IM2 in aqueous acid hydrolysis (H₃O⁺) of the Si–N bond of the silicon nitride model cluster Si(NHSiH₃)₂F–NHSiH₃, 3 further explicit waters, etchant at 1 mol/L, associative path; at this point: adduct by B3LYP-D4/C-PCM -> bond angle between the newly attached and departing groups 89 °